| Formula | Space group | System | Theory | Result |
|---|---|---|---|---|
| AuCa₃Rh₂ | P4/mmm | - | r²SCAN | CIE L* 82; a* 1; colour coordinate b* 2; CIELAB chroma C* 2 |
| ordered Cs₀.₅Na₀.₅H | P4/nmm | - | r²SCAN | principal component of the electric field gradient at the cesium site 3.55 ×10²¹ V/m²; asymmetry parameter η of the Cs EFG tensor 0.00; Cs quadrupolar coupling magnitude 0.295 MHz; highest zero-field quadrupole resonance frequency of the Cs nuclei 0.063 MHz; principal component of the electric field gradient at the sodium site 0.31 ×10²¹ V/m²; asymmetry parameter η of the Na EFG tensor 0.00 |
| Bi₂ScTe₆Tl₃ | C2/m | - | r2SCAN+rVV10 | effective hole mass along the ab-plane normal 0.33 m₀; hole effective mass along the a axis 0.77 m₀; effective mass of holes in the b direction 0.91 m₀ |
| Ca2C2I | P-1 | - | r²SCAN | Ca-3d N(EF) per eV per Ca atom 0.33; C-2p N(EF) per eV per C atom 0.23; I-5p N(EF) per eV per I atom 0.018 |
| GeLa₂Pd₄Zn₃ | P4̄m2 | - | r²SCAN | volume 19.5 Å3/atom |
| Ac₃CaMn₄O₁₂ | Amm2 | - | r2SCAN+U | net magnetization 0.75 μB per atom |
| As₂CdCs₂Na | Ibam | - | r2SCAN+rVV10 | calculated energy gap 0.00 eV |
| Ba₃LiO₉Ru₂ | Cmcm | - | r²SCAN | principal component of the electric field gradient at the lithium site 0.049 ×10²¹ V/m²; asymmetry parameter η of the Li EFG tensor 0.85; Li quadrupolar coupling magnitude 0.048 MHz; highest zero-field quadrupole resonance frequency of the Li nuclei 0.026 MHz; principal component of the electric field gradient at the ruthenium site -6.33 ×10²¹ V/m²; asymmetry parameter η of the Ru EFG tensor 0.33 |
| Mg₄PtSn | C2/c | recoil-free γ-ray resonance absorption by tin-119 | r²SCAN | chemical isomer shift of tin relative to SnO₂ or CaSnO₃ 2.13 mm/s; quadrupole splitting ΔEQ of Sn -0.84 mm/s; principal component of the electric field gradient at the tin site 8.88 ×10²¹ V/m²; asymmetry parameter η of the Sn EFG tensor 0.96 |
| Ac₂CdO₈Os | P1̄ | - | r²SCAN | calculated lowest direct bandgap including spin-orbit interaction 1.11 eV |
| NiSc₄Zn₃ | P4/mmm | - | r²SCAN | plasma frequency ωp 4.48 eV; square root of the mean-square Fermi velocity 4.41 ×10⁵ m/s; electrical resistivity times electron MFP 11.4 ×10⁻¹⁶ Ω m²; lowest Drude plasma frequency 4.11 eV; largest intraband plasma frequency 4.65 eV; ρλ product along the best axis 10.7 ×10⁻¹⁶ Ω m² |
| CuPdSn₄ | I4/mcm | - | r²SCAN | reflectivity at 450 nm 72 %; reflectivity at 550 nm 72 %; reflectivity at 633 nm 73 %; reflectivity at 650 nm 73 % |
| C₁₄H₁₅N₅S₂ | P1̄ | - | r2SCAN+rVV10 | energy separation ΔE to the next valence band 0.00 eV |
| Li₂MgO₂₀Ti₉ | Pm | - | r²SCAN | nearest-neighbour Ti–O distance 1.76 Å; nearest-neighbour Li–O distance 1.93 Å; nearest-neighbour Mg–O distance 1.99 Å |
| Ce₂LiS₅Sc | Cmc2₁ | - | r²SCAN | net magnetization 0.22 μB per atom |
| Mg4SnGe | P4/mmm | - | r²SCAN | electron DOS effective mass 0.20 m₀; Nc at 300 K 2.2e+18 cm⁻³; energy difference between the first and second conduction bands 0.17 eV; hole effective mass mp* 0.30 m₀; hole DOS effective mass 1.1 m₀; hole effective density of states (Nv) at 300 K 2.7e+19 cm⁻³ |
| Sr3Nb2O8 | R-3m | - | GW (G0W0 from r2SCAN) | calculated energy gap 6.47 eV |
| SrMg9Al2 | I41/amd | - | r²SCAN | average QTAIM atomic volume of Sr 23.8 Å³; average QTAIM atomic volume of Mg 14.3 Å³; average QTAIM atomic volume of Al 60.3 Å³ |
| Rb2CdP2O7 | P21/c | - | r2SCAN with spin–orbit coupling | r2SCAN gap with SOC 4.22 eV |
| BaCuIrNi | R3m | - | r²SCAN | Ba-5d N(EF) per eV per Ba atom 0.085; Ni-3d N(EF) per eV per Ni atom 0.49; Ir-5d N(EF) per eV per Ir atom 0.68; Cu-3d N(EF) per eV per Cu atom 0.20 |
| C₁₅H₁₇F₂NO₂ | P2₁ | - | r2SCAN+rVV10 | convex hull distance ΔE_hull 253 meV atom⁻¹; cohesive energy 4.78 eV/atom; crystallographic density Dx 1.46 g/cm3 |
| CaMg₄ | Immm | - | r²SCAN | bulk resistivity times mean free path along the axis where the product is largest 16.9 ×10⁻¹⁶ Ω m² |
| AsBiNi | Pmn2₁ | - | r²SCAN | ε″ (interband, 3 eV) 18; ε″ (interband, 5 eV) 6.8 |
| AuLaMgTe₃ | P2₁/m | - | r2SCAN+rVV10 | elastic tensor component C44 22.7 GPa; elastic tensor component C55 20.7 GPa; elastic tensor component C66 30.8 GPa; elastic tensor component C15 -7.4 GPa; elastic tensor component C25 -3.0 GPa; elastic tensor component C35 -4.4 GPa |